Computed values

Li2Fe2CS (P4mm), neutral Fe vacancy, 24-atom cell by PBEsol (remark: doubtful) => density of states within about 0.4 eV of the Fermi level 0.524 states/eV per atom, spin polarisation near the Fermi level -6.19 %